Computed values

Ta3Ti3C2N4 (space group P3m1, #156)
functional: WC
density of states within about 0.4 eV of the Fermi level: 0.373 states/eV per atom

Cu7Co (space group Fmmm, #69)
functional: PBEsol
density of states within about 0.4 eV of the Fermi level: 0.599 states/eV per atom
shear modulus (Hill average): 64.60 GPa
Young's modulus (Hill average): 172.4 GPa
highest zone-centre vibration of the computed cell: 276.8 cm⁻¹
largest spin moment on one atom: 1.397 μB
Poisson's ratio (Hill average): 0.334

FeMn3Co4 (space group Im-3m, #229)
functional: PBEsol+SOC
density of states within about 0.4 eV of the Fermi level: 0.807 states/eV per atom
largest spin moment on one atom: 2.818 μB
largest orbital moment on one atom, in size: 0.054 μB

Pd3Mg2Si (space group R-3m, #166)
functional: r²SCAN+rVV10
density of states within about 0.4 eV of the Fermi level: 0.250 states/eV per atom

Sn4Pt (space group Ccce, #68)
functional: rSCAN
density of states within about 0.4 eV of the Fermi level: 0.318 states/eV per atom

Zn3Fe3Ru2OsTa3 (space group Imm2, #44)
functional: HISS
density of states within about 0.4 eV of the Fermi level: 0.277 states/eV per atom
spin polarisation near the Fermi level: 6.26 %
largest spin moment on one atom: 2.618 μB

IrMo (space group P4/mmm, #123)
functional: optPBE-vdW
density of states within about 0.4 eV of the Fermi level: 0.656 states/eV per atom

Sn3NbS8 (space group P-3m1, #164)
functional: rVV10
density of states within about 0.4 eV of the Fermi level: 0.321 states/eV per atom

ordered CdGe0.5Si0.5As2 (space group I-42m, #121)
functional: PBEsol
density of states within about 0.4 eV of the Fermi level: 0.228 states/eV per atom
shear modulus (Hill average): 23.80 GPa
Young's modulus (Hill average): 63.27 GPa
elastic constant C11: 78.35 GPa
elastic constant C12: 51.75 GPa
elastic constant C13: 50.16 GPa

ordered Zr1.5Ti0.5NbN3 (space group P3m1, #156)
functional: PBEsol
density of states within about 0.4 eV of the Fermi level: 0.331 states/eV per atom
shear modulus (Hill average): 162.0 GPa
Young's modulus (Hill average): 409.5 GPa
elastic constant C11: 533.2 GPa
elastic constant C12: 161.6 GPa
elastic constant C13: 157.8 GPa

Al6BSb7 (space group R3m, #160)
functional: optB86b-vdW
density of states within about 0.4 eV of the Fermi level: 0.062 states/eV per atom

SrAg3Ga2 (space group P6/mmm)
functional: r2SCAN
density of states within about 0.4 eV of the Fermi level: 0.412 states/eV per atom